BaMgIn$_2$Ge (Imm2) was studied in DFT (PBEsol), where its electrical resistivity at 300 K equals 82.8 μΩ·cm.

Cu$_4$Si (I4/m) (uniaxial strain ∥ [001]: +2.25%) was studied in PET-MAD-S 1.6 (machine-learned potential), where its E(ε) − E(0) equals 1.335 meV per atom and its axial stress under uniaxial loading (tensile positive) equals 1.539 GPa.

Heusler MnIr$_2$Al (Fm$\bar{3}$m) was studied in vdW-DF2, where its electronic density of states near the Fermi level (within about 0.2 eV) equals 0.680 states/eV per atom, its mean carrier speed at the Fermi energy equals 2.415 10⁵ m/s, its spin polarization ratio near the Fermi energy equals 94.64 % and its highest spin magnetic moment among all atomic sites equals 3.372 μ_B.

CsTiO$_6$Cl (P312) ((0001) plane strained biaxially by +1.2%) was studied in DFT (PBEsol), where its lowest ω$_{opt}$(Γ) (< 0 if imaginary) equals 33.09 cm⁻¹.

CdHg$_2$Zn$_2$Te$_5$ (R3m) was studied in PET-OMAD-S (machine-learned potential), where its formation energy from the elements equals -0.27 eV atom⁻¹.

Within DFT (PBEsol), SrNi$_2$Si$_2$N (I4/mmm) (uniaxial strain ∥ [100]: +3%) is found to have a lowest ω$_{opt}$(Γ) (< 0 if imaginary) of 131.0 cm⁻¹.

Fr$_6$H$_2$BrCl$_3$ (Cm) was studied in r2SCAN meta-GGA (remark: without LO-TO splitting), where its top zone-centre optical mode equals 546 cm⁻¹.

Within r2SCAN meta-GGA, CaZrV$_2$O$_8$ (I$\bar{4}$m2) is found to have a formation energy from the elements of -3.07 eV atom⁻¹.

Within HSE06 hybrid DFT, AgGa2SbTe2 (I-4m2) (on the lattice of AgGa2AsTe2) is found to have a calculated direct band gap of 0.719 eV.

Within PBEsol+DMFT, HfTiZnGa (I-4m2) is found to have a highest long-lived on-site d-electron moment in the paramagnetic (PM) phase of 0.338 μ_B, a maximum short-time (τ = 0) d-shell moment of 1.675 μ_B and a quasiparticle mass enhancement of 1.216.

SrH$_2$PbO$_2$Br$_2$ (Cm) was studied in r2SCAN meta-GGA, where its formation energy from the elements equals -1.74 eV atom⁻¹.

Within r2SCAN+D3(BJ), Ca$_2$VAsO$_7$ (Cm) is found to have a lowest ω$_{opt}$(Γ) (< 0 if imaginary) of 107.1 cm⁻¹, a one-third of the trace of the high-frequency dielectric tensor of 3.176 and a static refractive index n(0) averaged over directions of 1.782.

Within DFT (PBEsol), Ti$_4$Ga$_3$ (P6/mmm) is found to have a K$_0$ of 131 GPa.

wurtzite BeO (P63mc) was studied in WC, where its calculated band-gap energy equals 7.32 eV. In experiments on it, the band gap is 10.6 eV.

MgPtCuPb (F$\bar{4}$3m) was studied in DFT (PBEsol), where its formation energy from the elements equals -0.18 eV atom⁻¹.

CsSrH$_2$F (P4/mmm) (external pressure of 1 GPa) was studied in r2SCAN+D3(BJ)-ATM, where its V/N equals 21.3 Å³/atom.

Bi$_2$In$_2$S$_5$O (P1) ((010) plane strained biaxially by -2.25%) was studied in r2SCAN+SOC, where its E(ε) − E(0) equals 6.956 meV per atom and its direction-averaged in-plane stress σ$_{ip}$ (positive for tension) equals -2.131 GPa.

Within rVV10, HfTeS$_4$ (C2/m) is found to have a directionally averaged hole effective mass (harmonic mean) of 0.242 mₑ, a Voigt–Reuss–Hill shear modulus of 23.21 GPa, an E$_{Hill}$ of 57.41 GPa and a ν$_{VRH}$ of 0.237.

Within r2SCAN meta-GGA, VRh (P2/m) is found to have a lattice parameter a of 4.484 Å, a length of lattice vector b of 2.754 Å, a lattice parameter c of 6.538 Å, a ρ$_{calc}$ of 9.539 g/cm^3, a mean nearest-neighbour (NN) spacing of 2.530 Å and a lattice angle β of the conventional cell of 95.61 deg.

Within HSE06 hybrid DFT, BaPtSnGe$_2$ (I4mm) is found to have a formation energy from the elements of -0.69 eV atom⁻¹.

BaSe$_2$Te (Cc) was studied in r2SCAN meta-GGA (remark: doubtful: it relaxed to a cell whose proportions differ from the given one's by over 8%), where its formation energy from the elements equals -1.13 eV atom⁻¹.

Ba2CaAu (Amm2) was studied in DFT (PBEsol), where its formation energy from the elements equals -0.31 eV atom⁻¹.

Y2Pt2Te (P-6m2) was studied in r2SCAN meta-GGA, where its electronic density of states near the Fermi level (within about 0.2 eV) equals 1.103 states/eV per atom, its free-carrier plasma energy averaged over all directions equals 3.166 eV, its basal-plane Drude plasma energy ħω_p equals 3.387 eV, its unscreened plasma frequency along c equals 2.670 eV, its direction-averaged ρλ equals 14.32 10⁻¹⁶ Ω m² and its (ρλ)_ab equals 11.27 10⁻¹⁶ Ω m².

Within HSE06+BSE, LiYCl$_4$ (C2/m) (ε = +2% along [010], all other strain components zero) is found to have a ground-state direct-exciton binding energy of 1.270 eV, an optical gap (lowest bright exciton) of 4.692 eV and a n at 589 nm including e–h interaction of 1.872.

CaSnC4N4S4 (C2) was studied in DSH, where its calculated direct band gap equals 4.696 eV.

Sr$_2$TeBr$_2$ (R$\bar{3}$m) (ε = +2.25% along [0001], all other strain components zero) was studied in HSE06+D3, where its mean nearest-neighbour (NN) spacing equals 3.125 Å, its shortest center-to-vertex distance in the Te coordination polyhedron equals 3.332 Å and its longest Te–neighbour distance in the first coordination sphere equals 3.332 Å.

Within BEEF-vdW, CaCu$_2$Si (R$\bar{3}$m) is found to have a formation energy from the elements of -0.27 eV atom⁻¹.

Within PET-OMat-S (machine-learned potential), TaPd$_2$Ni (P4/mmm) (-3.6% equibiaxial strain in (001), other strain components zero) is found to have a lowest ω$_{opt}$(Γ) (< 0 if imaginary) of 112.3 cm⁻¹.

Within N12-SX, MgCdSeS (I4$_1$md) is found to have a V/N of 20.2 Å³/atom.

Within r2SCAN meta-GGA, MgNa$_2$SnTe$_4$ (I$\bar{4}$) (remark: doubtful: it relaxed to a cell whose proportions differ from the given one's by over 8%) is found to have a directionally averaged hole effective mass (harmonic mean) of 0.535 mₑ.

BaGa$_2$Se$_2$Te$_2$ (Cccm) was studied in HSE06 hybrid DFT (remark: without LO-TO splitting), where its top zone-centre optical mode equals 267 cm⁻¹.

Within r2SCAN meta-GGA, Ba2HfS2Te2 (I4/mmm) is found to have a lowest ω$_{opt}$(Γ) (< 0 if imaginary) of 51.51 cm⁻¹.